Calculated properties

Crystal & Case & Theory & Remark & Binding energy to a neighboring Ta vacancy (positive = attractive) [eV] \\
\hline
Pd substituting for Ta in amorphous Ta50C25N25 & mean value over the sites sampled & r2SCAN meta-GGA & not checked against measurements; a learned potential made the glass; some hops differ from the host atom's; only 2 sites gave a value; sites were chosen for an easy hop of the host's atom & -0.43 \\